Calculated properties

Within r2SCAN+rVV10, θ-TaN(0001) with a full layer of NH in the next N sites and adsorbed HF (adsorbed as the whole molecule, 1.12 per square nanometre) (remark: an idealized termination) is found to have a shortest adsorbate–surface H–Ta distance of 2.68 angstrom, a shortest F-H···N hydrogen bond length, from adsorbate H to acceptor N of 2.23 angstrom and a largest change in F-H bond length on adsorption of 0.025 angstrom.